First-principles data

| formula | space group | case | method | computed band gap [eV] | experiment |
|---|---|---|---|---|---|
| Pb8Te | - | (001) slab, about 10 Å thick, with Sr for the outermost Pb | HSE | 0.0 | - |
| (100) ScPd7As2 surface | I4/mmm | 4.0 Å film | HISS | 0.0 | - |
| LuPb2 | I4/mmm | (101) surface, 7.3 Å film | r²SCAN+rVV10+SOC | 0.0 | - |
| (111) MgGa3 surface | Pm-3m | 11.9 Å film | WC | 0.0 | - |
| InGaS2 | Cm | 2D sheet, 3 layers | HSE03 | 2.3 | - |
| (001) ScZrGe surface | P4/nmm | 15.0 Å film | GGA-PBEsol | 0.0 | - |
| (10-10) Fe6SiGe2 surface | P-62m | 16.7 Å film | HSE | 0.0 | - |
| HfZrSi2O8 | I-4 | - | HSE | 6.2 | - |
| (110) TiRhCuSn surface | F-43m | 8.8 Å film | HSE | 0.0 | - |
| CdHgMg3Se5 | Cm | - | r²SCAN | 1.0 | - |
| Ti3WIr2 | P4/mmm | (110) surface, 8.8 Å film | r²SCAN | 0.0 | - |
| FeNi2 | - | (001) slab, about 9 Å thick, with Mn for the outermost Fe | HSE | 0.0 | - |
| Ta3Nb3B8 | P-1 | - | HSE | 0.0 | - |
| Ti2MoCr3 | P4/mmm | - | BEEF-vdW | 0.0 | - |
| (110) Mg2AuSn surface | P4/mmm | 11.5 Å film | r²SCAN+rVV10 | 0.0 | - |
| PtSbAs | P2_13 | - | HSE | 0.3 | - |
| CaPtSn | P-62m | - | AM05 | 0.0 | - |
| monoclinic NiTi | - | - | r²SCAN+rVV10 | 0.0 | band gap = 0 eV (martensite, metallic, no gap) |
| (110) YScPt2 surface | Fm-3m | 9.5 Å film | HSE | 0.0 | - |
| (11-20) Y2PdAs2 surface | P6_3mc | 4.2 Å film | HISS | 1.5 | - |
| (110) SrHN surface | Cmcm | 12.0 Å film | HISS | 2.5 | - |
| MnPdS2 | R-3m | - | vdW-DF-C09 | 0.0 | - |
| (001) V3Cr2 surface | I4/mmm | 7.3 Å film | r²SCAN | 0.0 | - |
| Ti3MoGa2 | Cmmm | - | r²SCAN | 0.0 | - |